Simulation summary

compound, system, functional, remark, "absorption energy (F taken from gaseous HF minus ½ H2, negative if exothermic) [eV]", energy relative to F on the surface [eV]
fluorine interstitial in the subsurface region of Ru(10-10), "1.4 F atoms/nm², most stable site 2.15 to 4.3 Å deep", RPBE on rescaled rev-vdW-DF2 geometries, the same calculation in rev-vdW-DF2 missed its lab check on pure metals, 6.19, 6.59